Calculated properties

dissociation of adsorbed N(CH₃)₂ into adsorbed CH₃NCH₂ and H on the Al/Ru-terminated RuAl(110) surface; rev-vdW-DF2 (remark: not checked against measurements); reaction energy for separately adsorbed reactants and products: -0.70 eV
low-density a-InGaZnO₄ model with ρ = 5.24 g·cm⁻³, In atom (neighbours O at 2.13, 2.14, 2.19 and 2.26 Å; nearest metal Zn at 2.84 Å; 2.88 Å from the defect) with the most spin in its sphere at an O vacancy holding one H (charge 0; as H on metal; the missing O was bonded to 2 In and 1 Ga; nearest metals Ga at 2.0 Å, In at 2.3 Å, In at 2.9 Å, Ga at 3.0 Å and In at 3.5 Å); r2SCAN (remark: not checked against measurements; a learned potential made the glass; it may ionize in a larger cell; this method's Ga and In couplings were 30 to 70% too small in two measured radicals; the isotropic part lacks core polarization; this form is never the stable one in HSE06); ¹¹⁵In isotropic hyperfine coupling constant: 4462 MHz; A_min(¹¹⁵In) (hyperfine principal value of smallest magnitude): 4383 MHz; ¹¹⁵In HFCC (intermediate-magnitude principal component): 4391 MHz; largest-magnitude eigenvalue of the In-115 hyperfine matrix: 4612 MHz
α-quartz germanium(IV) oxide in No. 152, Hf–N complex (Hf_Ge–N_O), charge +1, spin 1, about C1 symmetry, nucleus: Ge with 3 O at 1.73 Å and 1 N at 1.90 Å, 1.9 Å from the atom with the most spin; PBEsol on HSE06 geometries; C_Q(⁷³Ge): -17.1 MHz; atomic spin population (Voronoi partitioning): 0.002 electrons
monoclinic hafnium(IV) oxide, W at an interstitial site (Wᵢ), net spin moment: 0 μB for charge +2, 1 μB for charge +1; HSE06 (remark: the host also self-traps holes; such values missed their lab check); PL FWHM (0 K, hole capture, initial charge +1): 0.39 eV
amorphous In-Ga oxide (In:Ga = 1:5), O atom (of a hydroxyl; neighbours Ga at 1.95 Å (which has 5 O), In at 2.20 Å (6 O); H at 0.969 Å; 0.97 Å from the defect) at interstitial H (charge -1; as a hydroxyl; nearest metals Ga at 2.5 Å, In at 2.7 Å, Ga at 2.7 Å, Ga at 2.9 Å and Ga at 2.9 Å); LAK on r2SCAN geometries (remark: such values missed their lab check; a learned potential made the glass; metals trap two of the electrons, and in HSE06 such forms are almost never as stable as charge +1; the sign means little, as η is near 1); ¹⁷O NMR quadrupolar coupling parameter C_Q: 6.89 MHz; asymmetry parameter of the nuclear quadrupole interaction: 0.98
NiSi₂(111)/TiN(111) coincidence interface with Si and N terminations respectively, As on a Si site, solute on an Si site, 3.2 Å from the interface, 0.88 nm²/solute, 7:12 matched surface cells, rotated 10.9°, TiN strained by -2.8%/-2.8%; r2SCAN (remark: not checked against measurements; an idealized interface, with no sites tried inside the TiN); segregation energy relative to a substitutional site in bulk NiSi₂ (negative = favorable segregation): -0.47 eV
Al₂SiO₅/GaN(0001) interface, Ga atom (bonded to 4 N at 1.92 to 1.95 Å; 1.9 Å from the defect's centre; 1.7 Å into the GaN from the interface at the N face (000-1) of GaN) at an N dangling bond (backed by three Ga) (charge 0; spin moment 1 μB; 1.2 Å into the GaN from the interface at the N face (000-1) of GaN) in a stack; HSE06 ΔSCF (remark: atoms' shifts narrowly missed their lab check; one small model of the interface; the mean of any spin-split line); Ga 2p XPS chemical shift relative to the average binding energy inside defect-free GaN: 0.15 eV
bare β-Si3N4(0001), Si atom (bonded to 4 F, and to N of the surface) of intact adsorbed SiF4, coverage 0.67 per nm²; r2SCAN+rVV10 (remark: the surface is metastable, as it has a lower form; partly dissociated, with a bond stretched by over 18%; at best metastable, as a reacted form is lower); min. Si-F bond distance: 1.56 angstrom; largest bonded Si–F distance: 1.87 angstrom; adsorbate–substrate bond distance d(Si–N): 1.82 angstrom; perpendicular height above the outermost heavy atom of the adsorbate-free substrate: 1.7 angstrom
CuCl₂(001) surface, reaction Cu* + 2 Cl* + 2 iPrOH(g) → Cu vacancy + Cu(OiPr)2(g) + 2 HCl(g) at a top Cu atom (originally bonded to 4 Cl), 1.67 nm² surface cell; RPBE//r2SCAN+rVV10 (remark: r2SCAN+rVV10 missed its lab check on which materials etch; a lower magnetic state may exist; its electronic state is in doubt); energy of the overall reaction per atom removed: 2.64 eV
diffusion of the interstitial H along the (110) twin boundary in MnP-type NiSi; PBEsol (remark: not checked against measurements); ΔE_seg (reference: same defect in bulk NiSi, negative = segregation favored): -0.05 eV
4H-carborundum, Fe substitutional on Si (Fe_Si), Si(h) site, total magnetization 3 μ_B (q = +1) and 4 μ_B (q = 0); r2SCAN (remark: the spin is unsure); mass-weighted lattice relaxation ΔQ between the +1 and 0 charge states: 0.74 amu^½ Å; ΔR_max between charge states +1 and 0: 0.07 angstrom
O vacancy near the interface of monoclinic ZrO₂(001) on amorphous SiO₂, monoclinic ZrO₂, 0.5 Å from interface 2, Si CN = 1, Zr CN = 2; HSE06 (remark: one site in one model); total spin magnetization in charge state 0: 0.00 Bohr magnetons; shortest distance between neighboring atoms across the vacancy, Si-Zr, charge state 0: 2.90 angstrom
short-circuited Ir(110)/HfO₂(001)/Ir(110) capacitor with a polar Pca2_1 film, 8 cation planes thick, fcc Ir strained to fit the film, abrupt single-domain model, polarization counted from cubic fluorite, polarized from bottom to top, with one O moved from the film's outermost layer into the electrode at the top interface, one per 79 Å², neutral cell, planes counted from the interface that the polarization points away from; r2SCAN+rVV10 (remark: not checked against measurements; an electrode reconstructed; the defect may be spread over several sites); ΔE_band relative to E_F at cation plane no. 1 (defective − defect-free): 0.01 eV; ΔE_band relative to E_F at cation plane no. 2 (defective − defect-free): 0.01 eV; ΔE_band relative to E_F at cation plane no. 3 (defective − defect-free): 0.01 eV; ΔE_band relative to E_F at cation plane no. 4 (defective − defect-free): 0.00 eV; ΔE_band relative to E_F at cation plane no. 5 (defective − defect-free): -0.01 eV; ΔE_band relative to E_F at cation plane no. 6 (defective − defect-free): -0.02 eV
O-deficient orthorhombic Pca2_1 ZrO₂ with uncompensated vacancies on 3.12% of the O sites, (001) film at +2% biaxial strain, Zr32O62 cell, lowest unconstrained path found for polarization reversal in 32 formula units; r2SCAN+rVV10; V_TS per cation: 34.94 Å³; calculated energy gap (at the transition state): 1.46 eV
rutile titanium(IV) oxide in No. 136, Mo substitutional on Ti (Mo_Ti), charge +1, spin 1/2, about Cs symmetry, nucleus: Ti with 6 O at 1.91 to 2.02 Å, 2.99 Å from the atom with the most spin, mean of 2 alike; r2SCAN on HSE06 geometries (remark: hardly checked against measurements for such a metal; its structure isn't quite that of the measured centre; in a test radical the isotropic part was over 25% off the all-electron value); ⁴⁷Ti isotropic hyperfine coupling constant: -9.73 MHz; ⁴⁷Ti anisotropic hyperfine coupling b (A∥ = a + 2b): 0.16 MHz
Y-doped antipolar orthorhombic Pbca ZrO₂ with 12.5% Y on the cation sites and 3.12% charge-compensating O vacancies on the O sites, polar-phase (001) in-plane lattice, ε_∥ = +2%, this phase in its lowest-energy epitaxial orientation, single quasirandom Zr₂₈Y₄O₆₂ supercell; LDA (remark: not checked against measurements); shortest edge length of the pseudo-cubic unit cell: 4.962 angstrom; median of the three pseudocubic lattice parameters: 5.157 angstrom; longest pseudocubic lattice constant: 5.324 angstrom
Ta-doped ferromagnetic Ni(100) (one Ni site substituted, 3.4 Å below the surface); BEEF-vdW on rescaled rev-vdW-DF2 geometries (remark: the same calculation in rev-vdW-DF2 missed its lab check on pure metals); E_sub (Ta from Ta(s), Ni to FM Ni(s)): -0.89 eV; segregation energy relative to the equivalent site 5.2 Å below the surface (negative if this site is favored): 0.01 eV
amorphous 1:1:4 indium-gallium-zinc oxide, Ga atom (bonded to 4 O at 1.83 to 1.88 Å) (the higher in coupling of 2 such), defect-free, melt-quenched sample 5; HSE06 on r2SCAN geometries (remark: such values missed their lab check; a learned potential made the glass); ⁷¹Ga QCC (C_Q): 15.8 MHz
reactant complex of the gas-phase protonolysis Pt(acac)2 + HN(CH₃)₂ → Pt(N(CH₃)₂)(acac) + Hacac, singlet; Hacac: acetylacetone (enol), acac: acetylacetonate; r2SCAN-D4//ωB97X-D3(BJ) (remark: not checked against measurements); enthalpy relative to the separated reactants at 298 K: -28.8 kJ/mol
reaction ZrCpCl3(g) + 23/3 SiH2Cl2(g) → ZrSi2(s) + 17/3 SiCl2(g) + 5/2 C2H4(g) + 5/3 H2(g) + 7 HCl(g); RPBE//rev-vdW-DF2 (remark: this method missed its lab check, putting depositions too far uphill); ΔE_elec of reaction: 13.40 eV; free energy change of the reaction at 200 °C, 1 bar of each gas: 7.66 eV; free energy change of the reaction at 300 °C, 1 bar of each gas: 6.51 eV; free energy change of the reaction at 400 °C, 1 bar of each gas: 5.37 eV
moly disilicide (MoSi₂) in No. 139, anti-site disordering, LRO parameter S = 0.76 (S = 1 ordered, S = 0 random), ferromagnetic starting moments, static lattice, direction-averaged; r2SCAN + Kubo-Greenwood on PBEsol geometries (remark: not checked against measurements; the true value may be far higher, owing to localization; the host has few or slow carriers, so it may be off severalfold; run without spin, though such a defect may be magnetic; this functional tends to overestimate metals' moments; relaxed without spin); single-spin-channel residual resistivity ρ_0 (spin parallel to the initial magnetisation): 870 micro-ohm cm; residual electrical resistivity of the down-spin subband alone (initial moments taken as spin up): 870 micro-ohm cm
interstitial fluorine impurity just beneath the (100) face of iridium, most stable subsurface site at depths of 2.15 to 4.3 Å, 1.7 F per nm²; BEEF-vdW on rescaled rev-vdW-DF2 geometries (remark: the same calculation in rev-vdW-DF2 missed its lab check on pure metals; the real surface reconstructs, unlike this one); F absorption energy relative to gas-phase HF − ½ H₂ (negative = exothermic): 6.49 eV; relative energy (on-surface fluorine taken as zero): 6.47 eV
amorphous 1:4:1 indium-gallium-zinc oxide, Ga atom (bonded to 4 O; 3.21 Å from the defect) at an O vacancy (charge +2; the missing O was bonded to 3 Ga; nearest metals Ga at 1.6 Å, Ga at 2.3 Å, Ga at 3.0 Å, Ga at 3.2 Å and Ga at 3.3 Å); LAK on r2SCAN geometries (remark: such values missed their lab check; a learned potential made the glass; includes a lasting rearrangement of the glass); ⁷¹Ga QCC (C_Q): 13.0 MHz
gallium(III) antimonide (GaSb) in No. 216, compressed along the [110] axis, cell otherwise free to relax; r2SCAN; elastic modulus E in the small-strain limit: 89 GPa
splitting of surface-bound N₂H₄ into 2 surface-bound NH₂ fragments on the (110) face of molybdenum already carrying 4.5 N(CH₃)₂ per square nanometer, surface cell area 1.12 nm²; optB88-vdW//rev-vdW-DF2 (remark: not checked against measurements; the layer rearranges into a higher form than its reference, and a lower one may exist); reaction energy for separately adsorbed reactants and products: -2.89 eV
Ge on the Cu site at the (101)[010] symmetric tilt grain boundary in θ-CuAl₂, 1 solute atom per 0.92 nm²; PBEsol (remark: not checked against measurements; a lower structure of the clean boundary exists); E_seg,min (from a substitutional site in bulk CuAl₂, negative if bound): -0.03 eV
amorphous 1:3:6 indium-gallium-zinc oxide, Ga atom (neighbours O at 1.86, 1.88, 1.93 and 2.17 Å; H at 1.63 Å; nearest metal Zn at 2.89 Å; 1.63 Å from the defect) at an O vacancy holding one H (charge -1; as H on metal; the missing O was bonded to 1 In, 1 Ga and 2 Zn; nearest metals Zn at 1.6 Å, Zn at 1.8 Å, Ga at 2.2 Å, In at 2.3 Å and Zn at 2.6 Å); r2SCAN (remark: such values missed their lab check; a learned potential made the glass; it may ionize in a larger cell; metals trap two of the electrons, and in HSE06 such forms are almost never as stable as charge +1); ⁷¹Ga QCC (C_Q): -11.9 MHz; asymmetry parameter of the nuclear quadrupole interaction: 0.63
cubic Y2O3 in Ia-3, F on O's site next to Hf on Y's site, charge -2, spin 1, on the Y site with 6 O at a mean 2.28 Å, about C1 symmetry, nucleus: Hf with 5 O at 2.09 to 2.24 Å, part of the defect, 3.72 Å from the atom with the most spin; HSE06; atomic spin population (Voronoi partitioning): 0.136 electrons; p-orbital spin population in the atom's PAW sphere: 0.004 electrons; N_d↑ − N_d↓ in the atom's PAW sphere: 0.058 electrons
H₃O⁺-mediated In–P bond hydrolysis in In(OH)₂(H₂O)–PH₂ (InP cluster model) in aqueous solution, explicit solvation by 2 extra waters, 1 molar etchant, hydrolytic mechanism; ωB97M-V/SMD//B3LYP-D4 (remark: this method missed its lab check; the change with temperature is unreliable; the metal has fewer neighbors than in many solids, so may react far more easily than its film; the metal may hold too few waters; ωB97M-V's barriers on metals are below measured ones); Gibbs free energy barrier at 80 °C (largest rise from the reactants or any preceding minimum): 92.1 kJ/mol; base-10 logarithm of the per-bond Eyring rate in s⁻¹ at 80 °C and an etchant concentration of 1 mol L⁻¹: -0.8; Gibbs free energy barrier at 160 °C (largest rise from the reactants or any preceding minimum): 93.7 kJ/mol; base-10 logarithm of the per-bond Eyring rate in s⁻¹ at 160 °C and an etchant concentration of 1 mol L⁻¹: 1.7
stibnite diantimony trisulfide, vanadium substitutional on Sb, Wyckoff position 4c, coordinated by 5 S at an average distance of 2.70 Å; r2SCAN+rVV10; V local moment for q = +1 (PAW sphere): 1.21 Bohr magnetons; V local moment for q = 0 (PAW sphere): 1.89 Bohr magnetons; V local moment for q = -1 (PAW sphere): 2.52 Bohr magnetons; V local moment for q = -3 (PAW sphere): 2.44 Bohr magnetons; V local moment for q = -4 (PAW sphere): 1.88 Bohr magnetons
the reaction CH3CH2CCHCCHCH* → CH3CHCCHCCHCH* + H* on Co/Si-terminated CoSi2(110); rev-vdW-DF2 (remark: not checked against measurements); reaction energy for separately adsorbed reactants and products: 0.06 eV
gas-phase reaction Ru(allyl)(CO)₂ + e⁻ → allyl⁺ + Ru(CO)₂ + 2 e⁻; CCSD(T)//ωB97X-D3(BJ) (remark: not checked against measurements); 0 K thermochemical threshold energy: 11.21 eV